Calculated properties

monoclinic As2Se3 (P2_1/c, No. 14), substitutional palladium on the arsenic site, on the 4e site with 3 Se neighbours at a mean 2.42 Å by r2SCAN+rVV10 with HSE06 band edges → zero phonon line (hole capture at charge -1) 1.06 eV, relaxation energy (hole capture at charge -1) 0.38 eV, mean phonon energy (hole capture at charge -1) 15 meV, lower bound on the Huang Rhys factor (hole capture at charge -1) 25.8, classical barrier to nonradiative capture (hole capture at charge -1) 0.30 eV, emission width at 300 K (hole capture at charge -1) 0.34 eV